Computed values

r²SCAN with HSE06's shift run on amorphous Sb33Ge5Te62 (remark: a learned potential made the glass) finished: refractive index at 1550 nm = 4.920
r²SCAN with HSE06's shift run on Sb-S-Te glass (27 at.% S and 23 at.% Te, balance Sb) (remark: a learned potential made the glass) finished: refractive index at 1550 nm = 4.500
r²SCAN with HSE06's shift run on Se-Ge-Te glass (16 at.% Ge and 9 at.% Te, balance Se) (remark: a learned potential made the glass) finished: refractive index at 1550 nm = 2.704
r²SCAN with HSE06's shift run on Sb-Se-Ge glass (33 at.% Se and 17 at.% Ge, balance Sb) (remark: a learned potential made the glass) finished: refractive index at 1550 nm = 4.622
r²SCAN with HSE06's shift run on Se-As-Te glass (29 at.% As and 18 at.% Te, balance Se) (remark: a learned potential made the glass) finished: refractive index at 1550 nm = 3.231
r²SCAN with HSE06's shift run on Ge-Se-Te-Sb glass (22 at.% Se, 22 at.% Te and 7 at.% Sb, balance Ge) (remark: a learned potential made the glass) finished: refractive index at 1550 nm = 4.295
r²SCAN with HSE06's shift run on Se-Sb-In-Ge glass (21 at.% Sb, 20 at.% In and 6 at.% Ge, balance Se) (remark: a learned potential made the glass) finished: refractive index at 1550 nm = 3.437
r²SCAN with HSE06's shift run on Ge-Te-Sb-Se glass (31 at.% Te, 17 at.% Sb and 12 at.% Se, balance Ge) (remark: a learned potential made the glass) finished: refractive index at 1550 nm = 4.842